Calculated properties

* amorphous InGaZnO4 with a low mass density of 5.53 g cm⁻³, O atom (bonded to 2 Ga and 1 Zn; 1.83 Å from the defect) at interstitial H (charge -1; as a hydroxyl; nearest metals Ga at 2.4 Å, Zn at 2.5 Å, Zn at 2.5 Å, Zn at 2.9 Å and Ga at 3.1 Å): HSE06 on r2SCAN geometries (remark: such values missed their lab check; a learned potential made the glass; it may ionize in a larger cell; metals trap two of the electrons, and in HSE06 such forms are almost never as stable as charge +1; includes a lasting rearrangement of the glass) quadrupole coupling C_Q of ¹⁷O 3.48 MHz
* isolated neutral Be–Ge atom pair, lowest-energy state found, with respect to the isolated atoms: scalar-relativistic Hartree-Fock (remark: not checked against measurements) interaction energy (0.8 Å apart) 64.10 eV, interaction energy (0.9 Å apart) 42.56 eV, interaction energy (1 Å apart) 29.39 eV, interaction energy (1.1 Å apart) 20.55 eV, interaction energy (1.2 Å apart) 14.36 eV, interaction energy (1.3 Å apart) 9.938 eV
* HF on alpha-cristobalite SiO2(101) bearing 4.9 surface Cl per nm², not dissociated, surface concentration 0.61E14 cm-2: RPA@PBEsol//r2SCAN+rVV10 (remark: not checked against measurements) adsorption energy (negative if bound) -0.14 eV
* reaction of adsorbed Ta(NH)Cl with adsorbed H to form adsorbed Ta(NH) and HCl on the N-terminated (10-11) surface of ε-TaN: r2SCAN+rVV10//rev-vdW-DF2 (remark: the same calculation in rev-vdW-DF2 missed its lab check; freeing the products takes more than this barrier; probably too high; only an estimate, as no saddle converged; a reactant or product has no intact minimum) activation barrier from the separately adsorbed reactants 3.21 eV
* anatase (titanium dioxide), Al-H pair (Al_{Ti}–H_{i}), energetically preferred configuration in each charge state: HSE06 (remark: not checked against measurements) change in formation energy at a hydrostatic volume change of -1.5% (charge 0) -32 meV, change in formation energy at a hydrostatic volume change of +1.5% (charge 0) 25 meV, change in formation energy at -2% biaxial strain in the (001) plane (charge 0) -2 meV, change in formation energy at +2% biaxial strain in the (001) plane (charge 0) -41 meV, change in formation energy at -1% strain under uniaxial stress along [100] in the most favourable orientation (charge 0) -4 meV, change in formation energy at +1% strain under uniaxial stress along [100] in the most favourable orientation (charge 0) -12 meV
* HN(CH3)2* dissociation to N(CH3)2* + H* on the NiSi(111) surface exposing both Ni and Si: r2SCAN+rVV10//rev-vdW-DF2 (remark: not checked against measurements) reaction energy (each species adsorbed separately) -0.33 eV
* aqueous cleavage of the Si-N bond of SiH-NH at a corner of the cage Si4(NH)6, whose other corners bear H (a cluster model of silicon nitride) by acid hydrolysis with H3O⁺, 3 additional explicit H₂O, etchant at 1 mol L⁻¹, associative reaction path: ωB97M-V/C-PCM//B3LYP-D4 (remark: this method missed its lab check) Gibbs energy of the reactant complex relative to the separated reactants (25 °C) -11.2 kJ/mol, Gibbs energy of the first intermediate relative to the separated reactants (adduct, 25 °C) -21.8 kJ/mol, Gibbs energy of the second transition state relative to the separated reactants (Si-N breaks and H transfer, 25 °C) -32.8 kJ/mol, Gibbs energy of the product complex relative to the separated reactants (25 °C) -121.4 kJ/mol
* amorphous multicomponent oxide with In, Ga and Zn cations in a mole ratio of 2:2:1, O atom (bonded to 3 In and 1 Zn at 2.12 to 2.25 Å), quenched, defect-free, sample ID 8: r2SCAN with semicore states (remark: such values missed their lab check; a learned potential made the glass) quadrupole coupling C_Q of ¹⁷O 2.38 MHz
* monoclinic hafnium oxide, Ti at an interstitial site, spin state with total moment 0 μB for defect charge 0 and 1 μB for defect charge -1: DD-r2SCAN (remark: the spin is unsure) mass-weighted displacement ΔQ between the charge states (0/-1) 4.47 amu^½ Å, largest displacement of an atom between the charge states (0/-1) 0.47 Å
* (0001) face of bare ruthenium, ordered monolayer of the phosphonic acid C8H19O3P (R-PO(OH)2 → RPO3* + H2, R = octyl), 4.54 molecules per square nanometre, with 2 in the computational cell: optB88-vdW on rev-vdW-DF2 geometries (remark: not checked against measurements) reaction energy per molecule (from the uncoated surface and the gas, negative if favourable) -2.86 eV
* Ge-doped monoclinic Hf0.5Zr0.5O2 (P21/c) with 6.25% of cation sites substituted, lattice-matched to the polar phase's (111) plane under 0% biaxial strain, own minimum-energy orientation, cation disorder from a single Hf15Zr15Ge2O64 SQS: LDA (remark: not checked against measurements; the monoclinic phase is strongly distorted) mean static permittivity (at fixed strain) 24.5, static permittivity normal to the film (at fixed strain, with its long axis at about 55° to the film's normal, its twofold axis at about 55° to the film's normal and the normal within its acute angle) 21.5, mean optical permittivity 5.11, lowest principal static permittivity (at fixed strain) 16.7, middle principal static permittivity (at fixed strain) 23.1, highest principal static permittivity (at fixed strain) 33.8
* OH-terminated amorphous Al2O3 (7.2 OH nm⁻²), trimethylaluminium adsorbed, slab cell with a surface area of 1.11 nm²: optB88-vdW//r2SCAN+rVV10 (remark: not checked against measurements; includes a surface proton's move; one patch of a glass that a learned potential made; the slab has a lower form) molecular adsorption energy (negative if bound) -1.78 eV
* MgCu4In [F-43m], r2SCAN structure: r2SCAN ballistic conductance per area (across the (001) plane) 0.846 ×10¹⁵ S/m², ballistic conductance per area (across the (110) plane) 0.890 ×10¹⁵ S/m², ballistic conductance per area (across the (111) plane) 0.853 ×10¹⁵ S/m²
* c-Si (Fd-3m) at a substitutional N doping level of 7.7×10²⁰ cm⁻³ (atomic fraction 1.56%), non-SOC calculation, ordered array of charge-neutral dopants, undoped r2SCAN cell parameters, dopant point group 3m: HSE06 on r2SCAN geometries (remark: not checked against measurements; another form is close in energy, and other methods may prefer it) share of the conduction band edge on N 4.0 %, spin splitting of the conduction band edge (minority minus majority) -0.147 eV
* gas-phase CO⁺ formation via e⁻ + GeCl2(CO) → GeCl2 + CO⁺ + 2e⁻: B2GP-PLYP-D3(BJ)//ωB97X-D3(BJ) (remark: not checked against measurements) thermochemical threshold energy at 0 K 14.17 eV
* S in place of one Si atom in the top plane of the Si-terminated CoSi2(111) surface: BEEF-vdW on rescaled rev-vdW-DF2 geometries (remark: the same calculation in rev-vdW-DF2 missed its lab check on pure metals; the thin clean slab is slightly more stable with its upper planes slid) substitution energy (S taken from gaseous H2S minus H2, Si returned to solid Si) -0.73 eV, segregation energy (from the like site 6.1 Å deep, negative if this site is favored) -1.81 eV
* the gas-phase dissociative ionization e⁻ + RhMeF → RhF + CH3⁺ + 2 e⁻: ωB97M-V//ωB97X-D3(BJ) (remark: not checked against measurements) thermochemical threshold energy at 0 K 11.83 eV
* cyclo[CH2CH2CH2CH2CH2CH2] adsorbed on Al-terminated γ-TiAl(110): detailed balance with unit sticking on r2SCAN+rVV10//rev-vdW-DF2 (remark: the same calculation in rev-vdW-DF2 missed its lab check on binding energies; the slab's lower magnetic state isn't used) log10 of the desorption rate constant in s⁻¹ (200 °C) 11.6, log10 of the desorption rate constant in s⁻¹ (300 °C) 12.1, log10 of the desorption rate constant in s⁻¹ (400 °C) 12.4
* isolated neutral Ir–Au atom pair, lowest-energy state found, with respect to the isolated atoms: scalar-relativistic ωB97M-V (remark: not checked against measurements) interaction energy (0.45 Å apart) 7966.4 eV, interaction energy (0.5 Å apart) 5532.3 eV, interaction energy (0.6 Å apart) 2846.5 eV, interaction energy (0.7 Å apart) 1580.7 eV, interaction energy (0.8 Å apart) 914.7 eV, interaction energy (0.9 Å apart) 545.0 eV
* bare W(110), dichlorobis(cyclopentadienyl)hafnium adsorbed on a full inhibitor layer of aniline (bound by aniline → C6H6N* + ½ H2; 2.0 per nm²), less one molecule per cell,, 1.48 nm² cell: optB88-vdW//r2SCAN+rVV10 (remark: not checked against measurements) molecular adsorption energy (negative if bound) -1.41 eV
* amorphous multicomponent oxide with In, Ga and Zn cations in a mole ratio of 1:2:1, Ga atom (bonded to 4 O; 2.55 Å from the defect) (the lower in coupling of 2 such) at interstitial H (charge +1; as a hydroxyl; nearest metals Ga at 2.5 Å, Ga at 2.5 Å, In at 2.6 Å, Ga at 2.9 Å and Ga at 3.3 Å): LAK on r2SCAN geometries (remark: such values missed their lab check; a learned potential made the glass) quadrupole coupling C_Q of ⁷¹Ga -17.0 MHz
* one Rh atom on free-standing monolayer h-BN with a single B vacancy, at 4% biaxial tension: rev-vdW-DF2 on r2SCAN+rVV10 geometries (remark: not checked against measurements; leaving the opening costs more) barrier to pass through the sheet from where it lands 1.47 eV
* Hhfac adsorbed on Rh(211), Hhfac: hexafluoroacetylacetone (enol): rev-vdW-DF2 zero-point energy change on adsorption -0.02 eV, net Bader charge on the adsorbate -0.66 e, work function change on adsorption (one adsorbate per 1.78 nm²) 0.18 eV, highest harmonic wavenumber of the adsorbate 3072 cm-1
* silicon-I, substitutional I impurity: r2SCAN (remark: may be far off, from a poor partition) Bader charge of the I atom (defect charge +2) -0.32 e, Bader charge of the I atom (defect charge +1) -0.30 e, Bader charge of the I atom (defect charge 0) -0.34 e